Calculated properties

When gaseous SiEtCl3 (name: trichloro(ethyl)silane) is calculated with binary-encounter-Bethe (BEB) theory on Hartree-Fock orbitals with an ωB97M-V threshold (remark: this method missed its lab check), the maximum total electron-impact ionization cross section is 16.7 Å².
We ran binary-encounter-Bethe (BEB) theory on G0W0 levels//ωB97X-D3(BJ) on gaseous SnMe3(OAc) (name: (acetato)trimethyltin) (remark: this method missed its lab check) and found that its maximum total electron-impact ionization cross section is 21.6 Å².
We ran binary-encounter-Bethe (BEB) theory on G0W0 levels//ωB97X-D3(BJ) on gaseous Zn(OH)(iPr-amd) (name: (N,N'-diisopropylacetamidinato)(hydroxo)zinc) (remark: this method missed its lab check) and found that its maximum total electron-impact ionization cross section is 31.0 Å².
We ran binary-encounter-Bethe (BEB) theory on G0W0 levels//ωB97X-D3(BJ) on gaseous Mo(C2Me2)(CO)5 (name: (2-butyne)pentacarbonylmolybdenum) (remark: not checked against measurements) and found that its maximum total electron-impact ionization cross section is 31.8 Å² and its electron ionization (EI) cross-section peak energy is 81 eV.
We ran binary-encounter-Bethe (BEB) theory on G0W0 levels//ωB97X-D3(BJ) on gaseous MoOCl (name: chlorooxomolybdenum) (remark: not checked against measurements) and found that its maximum total electron-impact ionization cross section is 10.0 Å² and its electron ionization (EI) cross-section peak energy is 75 eV.
When gaseous In(allyl)Me (name: (allyl)(methyl)indium) is calculated with binary-encounter-Bethe (BEB) theory on G0W0 levels//ωB97X-D3(BJ) (remark: this method missed its lab check), the maximum total electron-impact ionization cross section is 16.8 Å².
We ran binary-encounter-Bethe (BEB) theory on Hartree-Fock orbitals with an ωB97M-V threshold on gaseous PH2Br (name: bromophosphine) (remark: this method missed its lab check) and found that its maximum total electron-impact ionization cross section is 8.36 Å².
We ran binary-encounter-Bethe (BEB) theory on Hartree-Fock orbitals with an ωB97M-V threshold on gaseous AsMe2(OtBu) (name: (tert-butoxy)dimethylarsine) (remark: this method missed its lab check) and found that its maximum total electron-impact ionization cross section is 21.4 Å².
When gaseous hmds (name: bis(trimethylsilyl)aminyl radical) is calculated with binary-encounter-Bethe (BEB) theory on G0W0 levels//ωB97X-D3(BJ) (remark: this method missed its lab check), the maximum total electron-impact ionization cross section is 28.3 Å².
When gaseous Si5H12 (name: neopentasilane) is calculated with binary-encounter-Bethe (BEB) theory on G0W0 levels//ωB97X-D3(BJ) (remark: this method missed its lab check), the maximum total electron-impact ionization cross section is 22.9 Å².
When gaseous SbFBr (name: bromofluoroantimony) is calculated with binary-encounter-Bethe (BEB) theory on G0W0 levels//ωB97X-D3(BJ) (remark: this method missed its lab check), the maximum total electron-impact ionization cross section is 9.61 Å².
We ran binary-encounter-Bethe (BEB) theory on G0W0 levels//ωB97X-D3(BJ) on gaseous SnCl4(PH3) (name: tetrachloro(phosphine)tin) (remark: this method missed its lab check) and found that its maximum total electron-impact ionization cross section is 22.1 Å².
We ran binary-encounter-Bethe (BEB) theory on G0W0 levels//ωB97X-D3(BJ) on gaseous GeCl3(OSiMe3) (name: trichloro(trimethylsiloxy)germane) (remark: this method missed its lab check) and found that its maximum total electron-impact ionization cross section is 26.8 Å².
When gaseous AsCl2(OiPr) (name: dichloro(isopropoxy)arsine) is calculated with binary-encounter-Bethe (BEB) theory on Hartree-Fock orbitals with an ωB97M-V threshold (remark: this method missed its lab check), the maximum total electron-impact ionization cross section is 18.1 Å².
We ran binary-encounter-Bethe (BEB) theory on G0W0 levels//ωB97X-D3(BJ) on gaseous SiF(NMe2) (name: (dimethylamido)fluorosilicon) (remark: this method missed its lab check) and found that its maximum total electron-impact ionization cross section is 12.4 Å².
When gaseous TeO2(OH) (name: hydroxodioxotellurium) is calculated with binary-encounter-Bethe (BEB) theory on G0W0 levels//ωB97X-D3(BJ) (remark: this method missed its lab check), the maximum total electron-impact ionization cross section is 9.26 Å².
We ran binary-encounter-Bethe (BEB) theory on Hartree-Fock orbitals with an ωB97M-V threshold on gaseous CFCl2I (name: dichlorofluoroiodomethane) (remark: this method missed its lab check) and found that its maximum total electron-impact ionization cross section is 12.9 Å².
We ran binary-encounter-Bethe (BEB) theory on G0W0 levels//ωB97X-D3(BJ) on gaseous BH(NMe2)2 (name: bis(dimethylamino)borane) (remark: this method missed its lab check) and found that its maximum total electron-impact ionization cross section is 19.4 Å².
We ran binary-encounter-Bethe (BEB) theory on G0W0 levels//ωB97X-D3(BJ) on gaseous Nb(NtBu)H (name: (tert-butylimido)hydridoniobium) (remark: not checked against measurements) and found that its maximum total electron-impact ionization cross section is 21.6 Å² and its electron ionization (EI) cross-section peak energy is 68 eV.
We ran binary-encounter-Bethe (BEB) theory on G0W0 levels//ωB97X-D3(BJ) on gaseous RuMeF2 (name: difluoro(methyl)ruthenium) (remark: not checked against measurements) and found that its maximum total electron-impact ionization cross section is 11.1 Å² and its electron ionization (EI) cross-section peak energy is 91 eV.
We ran binary-encounter-Bethe (BEB) theory on G0W0 levels//ωB97X-D3(BJ) on gaseous Ir(O)H2 (name: dihydridooxoiridium) (remark: not checked against measurements) and found that its maximum total electron-impact ionization cross section is 8.60 Å² and its electron ionization (EI) cross-section peak energy is 78 eV.
We ran binary-encounter-Bethe (BEB) theory on Hartree-Fock orbitals with an ωB97M-V threshold on gaseous AlEtCl2 (name: dichloro(ethyl)aluminium) (remark: this method missed its lab check) and found that its maximum total electron-impact ionization cross section is 14.1 Å².
We ran binary-encounter-Bethe (BEB) theory on G0W0 levels//ωB97X-D3(BJ) on gaseous Si(SiH3)2 (name: bis(silyl)silicon) (remark: this method missed its lab check) and found that its maximum total electron-impact ionization cross section is 14.0 Å².
We ran binary-encounter-Bethe (BEB) theory on G0W0 levels//ωB97X-D3(BJ) on gaseous ScH2(OH) (name: dihydrido(hydroxo)scandium) (remark: not checked against measurements) and found that its maximum total electron-impact ionization cross section is 7.14 Å² and its electron ionization (EI) cross-section peak energy is 71 eV.
We ran binary-encounter-Bethe (BEB) theory on G0W0 levels//ωB97X-D3(BJ) on gaseous BF2(NH2) (name: aminodifluoroborane) (remark: this method missed its lab check) and found that its maximum total electron-impact ionization cross section is 6.28 Å².
When gaseous PMe2(NEtMe) (name: (ethylmethylamino)dimethylphosphine) is calculated with binary-encounter-Bethe (BEB) theory on G0W0 levels//ωB97X-D3(BJ) (remark: this method missed its lab check), the maximum total electron-impact ionization cross section is 21.9 Å².
When gaseous SbCl3(NMe3) (name: trichloro(trimethylamine)antimony) is calculated with binary-encounter-Bethe (BEB) theory on Hartree-Fock orbitals with an ωB97M-V threshold (remark: this method missed its lab check), the maximum total electron-impact ionization cross section is 23.3 Å².
We ran binary-encounter-Bethe (BEB) theory on G0W0 levels//ωB97X-D3(BJ) on gaseous Rh(NH2) (name: amidorhodium) (remark: not checked against measurements) and found that its maximum total electron-impact ionization cross section is 11.5 Å² and its electron ionization (EI) cross-section peak energy is 70 eV.
When gaseous SbH(NHMe)2 (name: hydridobis(methylamido)antimony) is calculated with binary-encounter-Bethe (BEB) theory on G0W0 levels//ωB97X-D3(BJ) (remark: this method missed its lab check), the maximum total electron-impact ionization cross section is 16.9 Å².
We ran binary-encounter-Bethe (BEB) theory on Hartree-Fock orbitals with an ωB97M-V threshold on gaseous Si(NMe2)(OH) (name: (dimethylamido)(hydroxo)silicon) (remark: this method missed its lab check) and found that its maximum total electron-impact ionization cross section is 12.4 Å².
We ran binary-encounter-Bethe (BEB) theory on G0W0 levels//ωB97X-D3(BJ) on gaseous TeMe(NHMe) (name: methyl(methylamido)tellurium) (remark: this method missed its lab check) and found that its maximum total electron-impact ionization cross section is 14.7 Å².
When gaseous AlH2(OEt) (name: ethoxodihydridoaluminium) is calculated with binary-encounter-Bethe (BEB) theory on Hartree-Fock orbitals with an ωB97M-V threshold (remark: this method missed its lab check), the maximum total electron-impact ionization cross section is 10.4 Å².